crystal; space group; system; theory; remark; mean atomic volume [Å3/atom]
hexagonal molybdenum zirconium nitride MoZrN2; #187; -; MACE-MPA-0 (machine-learned potential); doubtful: it relaxed to a cell whose proportions differ from the given one's by over 8%; 11.2
tetragonal Ti5WRu4 intermetallic; #123; under 8 GPa; PBEsol; -; 13.9